Simulation summary

| Compound | Symmetry | System | Theory | Remark | Energy per atom referenced to the R3-ordered phase with 46% unlike pairs [meV per atom] |
|---|---|---|---|---|---|
| ordered Cd0.5Zn0.5SnO3 | No. 146 | R3 order with 77% unlike pairs | PBE | - | 25.93 |
| Li2NbSbO6 | R3 | R3 order with 77% unlike pairs | PBE | doubtful: it includes the strain energy of another functional's geometry | -13.74 |